Pb$_{3}$Si$_{4}$C$_{2}$Ge$_{5}$ (R3m), on the lattice of Sn3Si4C2Ge5 by r2SCAN (remark: doubtful: the result may have an error that comes from the set-up or the analysis) => average distance from the Pb site to its first coordination shell 2.457 Å